Simulation summary

Formula & Case & Theory & Remark & Result \\
\hline
the gas-phase protolysis RhH2Cl + H2 → RhH3 + HCl & - & ωB97X-D3(BJ) & - & R_Rh–Cl (reacting bond in reactant 1) 2.18 Å; first-reactant Mayer bond order for the Rh–Cl bond that undergoes reaction 1.04; Hirshfeld charge of Rh in the first reactant 0.34 e; reacting H–H bond distance in reactant 2 0.76 Å; bond order (Mayer) of the second reactant's H-H bond involved in the reaction 1.00 \\
transition state of the gas-phase ligand exchange RhCl3 + Al(N(CH3)2)3 → Rh(N(CH3)2)Cl2 + Al(N(CH3)2)2Cl & elementary reaction 2 of 2 in the spin-singlet route & ωB97X-D3(BJ) & spin-contaminated & Rh-Cl bond length (bond that breaks during the reaction) 2.52 Å; Mayer bond order of the Rh–Cl bond broken in the reaction 0.51; Al-N bond length (bond that breaks during the reaction) 2.39 Å; Mayer bond order of the Al–N bond broken in the reaction 0.21; Rh–N distance (bond formed in the reaction) 1.94 Å; Mayer bond order (MBO) of the Rh–N bond created during the reaction 0.88 \\
RhCl(CO)2 + GeH4 → RhH(CO)2 + GeH3Cl ligand-exchange transition state in the gas phase & elementary reaction 2 of 2 in the spin-singlet route & ωB97X-D3(BJ) & - & Rh-Cl bond length (bond that breaks during the reaction) 2.43 Å; Mayer bond order of the Rh–Cl bond broken in the reaction 0.50; Ge-H bond length (bond that breaks during the reaction) 3.68 Å; Mayer bond order of the Ge–H bond broken in the reaction 0.00; Rh–H distance (bond formed in the reaction) 1.56 Å; Mayer bond order (MBO) of the Rh–H bond created during the reaction 0.87 \\
reaction RhCl(PF3)2(g) + SiHCl3(g) → Rh(SiCl3)(PF3)2(g) + HCl(g) & - & ωB97X-D3(BJ) & - & R_Rh–Cl (reacting bond in reactant 1) 2.26 Å; first-reactant Mayer bond order for the Rh–Cl bond that undergoes reaction 0.86; Hirshfeld charge of Rh in the first reactant 0.13 e; reacting H-Si bond distance in reactant 2 1.47 Å; Mayer bond order (MBO) of the reactive H–Si bond in the second reactant 0.94 \\
the gas-phase ligand exchange RhCl3 + SiH(CH3)3 → RhHCl2 + SiCl(CH3)3 & - & ωB97X-D3(BJ) & a ground state's spin is unsure & R_Rh–Cl (reacting bond in reactant 1) 2.16 Å; first-reactant Mayer bond order for the Rh–Cl bond that undergoes reaction 1.09; Hirshfeld charge of Rh in the first reactant 0.47 e \\